Computed values

When CsAu2P [Cmcm, No. 63] is calculated with HSE06 hybrid DFT, the calculated band gap is 1.7 eV.
We ran vdW-DF-cx on Ir substituting for Al in Al [I4/mmm] (6.25% Ir) and found that its DOS near E_F (about ±0.4 eV) is 0.400 states/eV per atom.
When Sc4CuAg3O8 [Imm2, No. 44] is calculated with r2SCAN meta-GGA, the atomic volume is 14 Å^3/atom.
We ran r2SCAN+rVV10 on C substituting for P (9-fold site) in MgCo6P4 [P-6m2] (1 in 12) and found that its DOS near E_F (about ±0.4 eV) is 0.531 states/eV per atom.